{"formula": "cubic Ni4Mg4GeSb3", "sg": "P-43m", "xc": "r²SCAN+rVV10, for the best-conducting or the mean polarisation", "energy of the lowest plasmon for the best-conducting or the mean polarisation [eV]": 2.34}
{"formula": "trigonal Sc2Ca4O5", "sg": "P-3m1", "xc": "r²SCAN, for the best-conducting or the mean polarisation", "energy of the lowest plasmon for the best-conducting or the mean polarisation [eV]": 2.79}
{"formula": "rhombohedral TaIn3S2", "sg": "R3m", "xc": "r²SCAN+rVV10, for the best-conducting or the mean polarisation", "remark": "above a zero of ε1 at 4.75 eV that is too damped to count", "energy of the lowest plasmon for the best-conducting or the mean polarisation [eV]": 14.86}
{"formula": "Ti7Si4N13", "sg": "R-3m", "xc": "r²SCAN, for the best-conducting or the mean polarisation", "energy of the lowest plasmon for the best-conducting or the mean polarisation [eV]": 1.87}
{"formula": "monoclinic Al4Ir", "sg": "C2/m", "case": "wavelength: 633, thickness: 10", "xc": "r²SCAN, for the best-conducting or the mean polarisation", "remark": "above a zero of ε1 at 2.37 eV that is too damped to count", "energy of the lowest plasmon for the best-conducting or the mean polarisation [eV]": 18.43}
{"formula": "Si3As2Se8", "sg": "Pccm", "xc": "r²SCAN, for the best-conducting or the mean polarisation", "energy of the lowest plasmon for the best-conducting or the mean polarisation [eV]": 2.37}
{"formula": "tetragonal Nb12HfO29", "sg": "I-4m2", "case": "wavelength: 633, thickness: 10", "xc": "r²SCAN, for the best-conducting or the mean polarisation", "energy of the lowest plasmon for the best-conducting or the mean polarisation [eV]": 1.85}
{"formula": "orthorhombic Sc3O4", "sg": "Cmmm", "xc": "r²SCAN, for the best-conducting or the mean polarisation", "energy of the lowest plasmon for the best-conducting or the mean polarisation [eV]": 2.18}
{"formula": "cubic Hf12MgLi3N16", "sg": "Im-3m", "xc": "r²SCAN, for the best-conducting or the mean polarisation", "energy of the lowest plasmon for the best-conducting or the mean polarisation [eV]": 2.02}
{"formula": "Na3W2O7", "sg": "P21/c", "xc": "r²SCAN+rVV10, for the best-conducting or the mean polarisation", "energy of the lowest plasmon for the best-conducting or the mean polarisation [eV]": 1.76}
{"formula": "cubic Mn2VTa", "sg": "Fm-3m", "xc": "r²SCAN, for the best-conducting or the mean polarisation", "remark": "above a zero of ε1 at 0.69 eV that is too damped to count", "energy of the lowest plasmon for the best-conducting or the mean polarisation [eV]": 11.06}
{"formula": "hexagonal LaTe", "sg": "P-6m2", "case": "wavelength: 633, thickness: 10", "xc": "PBEsol, for the best-conducting or the mean polarisation", "energy of the lowest plasmon for the best-conducting or the mean polarisation [eV]": 0.63, "photon energy at which transitions between bands give an ε2 of 1 for the best-conducting or the mean polarisation [eV]": 0.62}
{"formula": "Heusler AlTiRu2", "sg": "Fm-3m", "xc": "r²SCAN, for the best-conducting or the mean polarisation", "remark": "above a zero of ε1 at 1.37 eV that is too damped to count", "energy of the lowest plasmon for the best-conducting or the mean polarisation [eV]": 8.16}
{"formula": "tetragonal IrAcCa4", "sg": "I4/m", "xc": "r²SCAN, for the best-conducting or the mean polarisation", "remark": "above a zero of ε1 at 0.79 eV that is too damped to count", "energy of the lowest plasmon for the best-conducting or the mean polarisation [eV]": 10.35}
{"formula": "rhombohedral AuY8P3S4", "sg": "R-3m", "xc": "r²SCAN, for the best-conducting or the mean polarisation", "remark": "above a zero of ε1 at 1.86 eV that is too damped to count", "energy of the lowest plasmon for the best-conducting or the mean polarisation [eV]": 16.64}
{"formula": "orthorhombic W3O8", "sg": "Cmmm", "xc": "r²SCAN, for the best-conducting or the mean polarisation", "energy of the lowest plasmon for the best-conducting or the mean polarisation [eV]": 2.43}
{"formula": "rhombohedral Cu7S3Cl4", "sg": "R3", "xc": "r²SCAN, for the best-conducting or the mean polarisation", "energy of the lowest plasmon for the best-conducting or the mean polarisation [eV]": 1.69}
{"formula": "tetragonal TaMg3O2N2", "sg": "P4/mmm", "xc": "r²SCAN, for the best-conducting or the mean polarisation", "energy of the lowest plasmon for the best-conducting or the mean polarisation [eV]": 2.23}
{"formula": "Sr3YO4", "sg": "I4/mmm", "xc": "r²SCAN, for the best-conducting or the mean polarisation", "energy of the lowest plasmon for the best-conducting or the mean polarisation [eV]": 2.13}
{"formula": "orthorhombic MgSb2O", "sg": "Pmna", "xc": "r²SCAN, for the best-conducting or the mean polarisation", "remark": "above a zero of ε1 at 0.21 eV that is too damped to count", "energy of the lowest plasmon for the best-conducting or the mean polarisation [eV]": 5.09}
{"formula": "tetragonal V2GaO4", "sg": "I4_1/amd", "xc": "r²SCAN, for the best-conducting or the mean polarisation", "energy of the lowest plasmon for the best-conducting or the mean polarisation [eV]": 1.06}
{"formula": "Na12HfO6", "sg": "R-3", "xc": "r²SCAN, for the best-conducting or the mean polarisation", "energy of the lowest plasmon for the best-conducting or the mean polarisation [eV]": 1.90}
{"formula": "monoclinic Ti2Zr2LaBa3N8", "sg": "Cm", "xc": "r²SCAN+rVV10, for the best-conducting or the mean polarisation", "energy of the lowest plasmon for the best-conducting or the mean polarisation [eV]": 0.98}
{"formula": "trigonal Cu2Y7P3S5", "sg": "P3m1", "xc": "r²SCAN, for the best-conducting or the mean polarisation", "remark": "above a zero of ε1 at 1.60 eV that is too damped to count", "energy of the lowest plasmon for the best-conducting or the mean polarisation [eV]": 17.57}